{"compound": "Nb2CuC MAX phase", "method": "GGA-PBEsol", "lowest zone-center optical phonon frequency (negative if imaginary) [cm⁻¹]": 50.56}
{"compound": "CaAl2Se4", "space_group": "I-4", "method": "SOGGA", "remark": "doubtful: it relaxed to a cell whose proportions differ from the given one's by over 8%", "lowest zone-center optical phonon frequency (negative if imaginary) [cm⁻¹]": 78.95, "mean high-frequency relative permittivity": 6.325, "polarization-averaged long-wavelength refractive index": 2.515, "birefringence (n_e − n_o)": -0.130}